First-principles data

crystal; symmetry; functional; atomic volume [A^3/atom]
vanadium tungsten carbide VW2C2; Immm; DFT-HSE06; 11